First-principles data

Within DFT-r2SCAN, Na3Mg2P5O16 in P2/c is found to have a closest P–O contact distance of 1.49 angstrom, a closest Mg–O contact distance of 2.03 angstrom and a closest Na–O contact distance of 2.32 angstrom.
Ca2Pd8As in Amm2 was studied in DFT-r2SCAN, where its closest Pd–As contact distance equals 2.31 angstrom, its minimum Pd–Pd interatomic distance equals 2.65 angstrom and its closest Ca–Pd contact distance equals 2.99 angstrom.
Within DFT-r2SCAN, Sc3P2Se in I4/mmm is found to have a closest Sc–P contact distance of 2.62 angstrom and a closest Sc–Se contact distance of 2.68 angstrom.
Na2BaPbBr6 in R3 was studied in r2SCAN+rVV10, where its closest Na–Br contact distance equals 2.88 angstrom, its closest Pb–Br contact distance equals 3.03 angstrom and its closest Ba–Br contact distance equals 3.18 angstrom.
Au4Sn3Bi in Cmmm was studied in DFT-r2SCAN, where its closest Au–Sn contact distance equals 2.80 angstrom and its closest Au–Bi contact distance equals 2.94 angstrom.
LaPd2Au3 in Imm2 was studied in DFT-r2SCAN, where its minimum Au–Au interatomic distance equals 2.71 angstrom, its closest Pd–Au contact distance equals 2.72 angstrom and its closest La–Pd contact distance equals 3.17 angstrom.
Fe2OF3 in C2 was studied in r2SCAN+U, where its closest Fe–O contact distance equals 1.89 angstrom and its closest Fe–F contact distance equals 1.99 angstrom.
Within r2SCAN+rVV10, Y7MnCl12 in R-3 is found to have a closest Y–Mn contact distance of 2.61 angstrom and a closest Y–Cl contact distance of 2.66 angstrom.
Within DFT-r2SCAN, IrPd3Ga4 in R3 is found to have a closest Ir–Ga contact distance of 2.49 angstrom and a closest Pd–Ga contact distance of 2.55 angstrom.
Within DFT-r2SCAN, La2Ni4ZnGe3 in P-4m2 is found to have a closest Ni–Ge contact distance of 2.42 angstrom, a closest Ni–Zn contact distance of 2.43 angstrom and a closest La–Ni contact distance of 3.18 angstrom.
Within DFT-r2SCAN, Sc5Pd3 in P63/mcm is found to have a closest Sc–Pd contact distance of 2.81 angstrom and a minimum Sc–Sc interatomic distance of 2.82 angstrom.
Sc4Rh2Ga in R-3m was studied in DFT-r2SCAN, where its closest Sc–Rh contact distance equals 2.73 angstrom and its closest Sc–Ga contact distance equals 2.86 angstrom.